Simulation summary

ωB97M-V/SMD//B3LYP-D4 with no outer waters predicts that [Au(SO4)(OH)]²⁻ in aqueous solution (linear, singlet, ligand bound by 1 sulfuryl O; ligand, in any protonation state: sulfate) has a Wiberg bond order from Au to the ligand's sulphuryl O of 0.33 and a Wiberg index W_Au–OH of 0.45. DD-r2SCAN predicts that the V_{O}-Sn_{Si} associate in low quartz (SiO2) (energetically preferred configuration in each charge state) (remark: the supercell may bias an open shell's anisotropy; not checked against measurements) has a lowest principal value of the defect elastic dipole, q = -1, Fermi energy at the valence-band maximum (expansion positive) of -2.6 eV, a P2 (principal elastic dipole components ordered P1 ≤ P2 ≤ P3, positive = expansive), q = -1, EF = E_VBM of 3.4 eV and a largest principal value of the elastic dipole tensor in charge state -1 with the Fermi level at the VBM (positive for lattice expansion) of 7.0 eV. DFT-HSE06 gives C on O's site next to a vacancy of O in HfO2 [Pca21] (charge +3, spin 1/2, on the O site with 3 Hf at a mean 2.10 Å and the O site with 4 Hf at a mean 2.18 Å, about C1 symmetry, nucleus: C with 1 O at 1.40 Å and 3 Hf at 2.20 to 2.50 Å, part of the defect and with the most spin) (remark: the electron may be partly the host's own) a ¹³C isotropic hyperfine parameter a_iso of 59.7 MHz, an axial component b of the carbon-13 hyperfine tensor (A∥ = a + 2b) of 61.8 MHz, a net spin within the atom's Voronoi cell of 0.657 electrons, a s contribution to the site's PAW-sphere spin magnetisation of 0.020 electrons and a site-projected net spin of p character (PAW sphere) of 0.333 electrons. r2SCAN+rVV10 predicts that bare GaAs(110) following fluorine adsorption, 1.5 × 10¹⁴ cm⁻² F added (1.35 nm² supercell) (remark: a rebuilt layer, which a real surface needn't reach; this method missed its lab check on level shifts) has an E_HOMO of the slab's top half (vs. vacuum level) of -5.47 eV and a lowest unoccupied state in the upper half of the slab, referenced to the vacuum level of -4.32 eV. ωB97M-V/SMD//B3LYP-D4 predicts that Ge–H bond oxidation in GeH(GeH3)2-H (germanium cluster model) by aqueous Br2 (+3 explicit H2O, 1 M etchant, 1-step oxidation) (remark: this method missed its lab check; the change with temperature is unreliable; rough, as its top isn't a saddle; ωB97M-V's barriers for Ge and SiGe are far above those from measured etch rates) has a Gibbs energy of activation at 80 °C taken as the largest increase from the reactants or any preceding minimum of 40.2 kJ/mol and a log₁₀(k_TST/s⁻¹) per bond (80 °C, [etchant] = 1 M) of 6.9. DFT-HSE06 predicts that La,H-codoped t-HfO2 (P42/nmc) with 3.12% La on the cation sublattice and 1.56% H on the anion sublattice (stress-free, Hf31LaO63H SQS supercell, one configuration) (remark: not checked against measurements; the tetragonal cell is distorted, and is tetragonal only on average) has a shortest pseudocubic lattice parameter of 5.081 Å, a pseudocubic lattice parameter bpc, with apc ≤ bpc ≤ cpc of 5.090 Å and a longest pseudocubic lattice constant of 5.213 Å. PBEsol ΔSCF on r2SCAN+rVV10 geometries gives a C atom (in C9H17N2Zr; bonded to H, 2 C and Zr; one of 5 alike) of the adsorbed product of the step ZrCp(NMe2)3 → Zr(C5H5)(NMe2)2* + NMe2* on clean wz-ZnO(10-10) surface (surface coverage 0.75 nm⁻²) (remark: not checked against measurements; the product may have lower forms) a core-level shift of C 1s relative to C bonded to H, 2 C and Zr in gaseous ZrCp(NMe2)3 of 0.53 eV. harmonic transition-state theory on RPBE//rev-vdW-DF2 gives the reaction MoH2(cyclo[CCHCHCHCH])(Cp)* → MoH2(Cp)* + cyclo[CCHCHCHCH]* on Mo/N-terminated β-Mo2N(001) a log10(k_rev/s⁻¹) at 300 °C, per site at unit coverages of 8.3. DFT-HSE06 predicts that O on P's site next to a vacancy of In in zinc-blende InP [F-43m] (charge -1, spin 1/2, about Cs symmetry, nucleus: In with 4 P at 2.53 to 2.60 Å, 6.36 Å from the atom with the most spin, mean of 2 alike) has a net spin within the atom's Voronoi cell of 0.007 electrons, a s contribution to the site's PAW-sphere spin magnetisation of 0.002 electrons, a site-projected net spin of p character (PAW sphere) of 0.006 electrons and a d-orbital spin population in the atom's PAW sphere of 0.001 electrons. DFT-r2SCAN gives an O atom (bonded to 1 In and 3 Zn; to 1 In and 2 Zn without the defect; 3.98 Å from the defect) at interstitial H (charge -1; as a hydroxyl; nearest metals Zn at 2.3 Å, Zn at 2.4 Å, Zn at 2.5 Å, Zn at 2.5 Å and Zn at 2.5 Å) in amorphous In-Zn oxide (In:Zn = 1:3) (remark: not checked against measurements; a learned potential made the glass; it may ionize in a larger cell; metals trap two of the electrons, and in HSE06 such forms are almost never as stable as charge +1; without the cell's charged background, about 0.2 eV higher per unit of positive charge; with the core hole its sign may differ) an initial-state O 1s core-level binding energy shift relative to the O average in the defect-free film of -0.26 eV and an initial-state ΔBE(O 1s) vs. the same atom without the defect of 0.07 eV. r2SCAN ΔSCF on r2SCAN+rVV10 geometries predicts that a C atom (in C9H17N2Zr; bonded to 3 H and N; one of 4 alike) of reacted ZrCp(NMe2)3 (split into C9H17N2Zr (on Ir) and C2H6N (on Ir)) on uncovered (111) face of iridium (surface coverage 0.98 nm⁻²) (remark: not checked against measurements; other products may be lower) has a C 1s XPS chemical shift vs. C bonded to 3 H and N in gas-phase CpZr[N(CH3)2]3 (adsorbate-free surface work function added) of -0.06 eV. optB88-vdW//rev-vdW-DF2 predicts that Si2H6(ads) → 2 SiH3(ads) on Mo(110) with 3.6 preadsorbed Br atoms per nm² (supercell area of 1.12 nm²) (remark: the same calculation in rev-vdW-DF2 missed its lab check on clean surfaces' barriers; an adsorbed state may be short-lived; the barrier may be far too high, as the path may not begin at the reactant's lowest pose; only an estimate, as no saddle converged) has a reverse activation barrier from the separately adsorbed products of 0.70 eV. optB88-vdW//rev-vdW-DF2 predicts that the reaction 5 Mo(N(CH3)2)4(g) + Si3H8(g) → Mo5Si3(s) + 14 HN(CH3)2(g) + 6 CH3NCH2(g) (remark: this method missed its lab check, putting depositions too far uphill) has a reaction energy without zero-point or thermal corrections of -2.75 eV, a Gibbs free energy of reaction at 200 °C and 1 bar partial pressure of each gas of -12.60 eV, a Gibbs free energy of reaction at 300 °C and 1 bar partial pressure of each gas of -14.68 eV and a Gibbs free energy of reaction at 400 °C and 1 bar partial pressure of each gas of -16.72 eV. DFT-PBEsol predicts that hexagonal TaN [No. 189] (ε phase, uniaxial tension along [10-10], other stresses relaxed) has a tensile stress (true) at 1% extension of 4.43 GPa, a tensile stress (true) at 2.5% extension of 10.7 GPa, a tensile stress (true) at 5% extension of 20.2 GPa, a tensile stress (true) at 7.5% extension of 28.5 GPa, a tensile stress (true) at 10% extension of 35.4 GPa and a tensile stress (true) at 12.5% extension of 41.0 GPa. optB86b-vdW on r2SCAN geometries gives Pt_{i} in cubic Mo3Si [No. 223] (remark: not checked against measurements; a lower, disordered structure isn't counted) a solution energy of Pt relative to bulk Pt of 5.51 eV. optB88-vdW//rev-vdW-DF2 gives Si3H8 adsorbed on Si-terminated CoSi2(111) precovered with 2.7 Me-amd per nm² (1.49 nm² cell, Me-amd: N,N'-dimethylacetamidinate) (remark: the same calculation in rev-vdW-DF2 missed its lab check on clean surfaces; the layer has a lower arrangement that the search missed; the clean surface's cell may differ in width) a ΔΔE_ads vs. clean surface (positive = weaker binding) of -0.06 eV.